Computed values

Calculations on the neutral sulfur self-interstitial in Nb2TiPtS8 (P3m1) (pure-element reservoirs, 36-atom supercell) with rVV10 yield a defect formation enthalpy ΔHf of 1.4 eV.
With r2SCAN+rVV10, we obtain for a neutral selenium-on-sulfur antisite (site 2 of 2) in ordered PbS0.75Se0.25 (R-3m) (pure-element reservoirs, 32-atom supercell) a defect formation enthalpy ΔHf of 0.2 eV.
Calculations on a neutral Se-on-Mo antisite in EuMo6Se8 (R-3) (30-atom cell, from the pure elements) with PBEsol yield a defect formation enthalpy ΔHf of 2.4 eV.
With LDA, we obtain for a neutral vacant selenium site (site 1 of 5) in ordered ZnS0.125Se0.875 (P1) (pure-element reservoirs, 32-atom supercell) (remark: doubtful: it includes the strain energy of another functional's geometry) a defect formation enthalpy ΔHf of 4.0 eV.
With r2SCAN+rVV10, we obtain for a neutral vacant gallium site (8-fold site) in Ga3Co4Fe (P4/mmm) (pure-element reservoirs, 32-atom supercell) a defect formation enthalpy ΔHf of 2.4 eV.
Calculations on neutral hydrogen in an interstitial position in Hg3Cs2Ge2S8 (P-1) (pure-element reservoirs, 30-atom supercell) with MACE-MPA-0 (machine-learned potential) (remark: doubtful: it relaxed to a cell whose proportions differ from the given one's by over 8%) yield a defect formation enthalpy ΔHf of 0.1 eV.
Calculations on a neutral S vacancy in CaLaCuSSe2 (Cmcm) (36-atom cell, from the pure elements) with MACE-MPA-0 (machine-learned potential) yield a defect formation enthalpy ΔHf of 4.1 eV.
With r2SCAN+rVV10, we obtain for a neutral arsenic-on-aluminum antisite (site 1 of 2) in Al2Ga2In3As7 (P1) (pure-element reservoirs, 28-atom supercell) a defect formation enthalpy ΔHf of 2.6 eV.
With HSE06, we obtain for a neutral vacant gallium site in Ga2CuMg6 (P-62m) (pure-element reservoirs, 27-atom supercell) (remark: doubtful: it includes the strain energy of another functional's geometry) a defect formation enthalpy ΔHf of 0.8 eV.
Calculations on a neutral vacant ruthenium site (7-fold site) in Pt2Ru3La8 (P-1) (pure-element reservoirs, 26-atom supercell) with r2SCAN yield a defect formation enthalpy ΔHf of 0.8 eV.
Calculations on a neutral molybdenum-on-tantalum antisite (site 1 of 2) in Mo5Ta3 (Cmmm) (Mo-rich limit, 32-atom supercell) with HSE06 (remark: doubtful: it includes the strain energy of another functional's geometry) yield a defect formation enthalpy ΔHf of -0.1 eV.
With optB88-vdW, we obtain for a neutral vacant molybdenum site (site 1 of 3) in Mo3TaS7Te (P3m1) (pure-element reservoirs, 36-atom supercell) (remark: doubtful: it includes the strain energy of another functional's geometry) a defect formation enthalpy ΔHf of 3.4 eV.